## IrSi [Pnma], Au migration by the vacancy mechanism, on Ir's site, paired with a vacancy of Ir, axes b < a < c
r²SCAN results
Bader atomic charge of gold in the transition-state configuration: -0.75 e
magnetic moment of Au at the transition state: 0 μB
relaxation volume ΔV$_{rel}$ at the transition state: 1.5 Å3
minimum Au-Si distance at the transition state: 2.52 Å
minimum Au-Ir distance at the transition state: 2.76 Å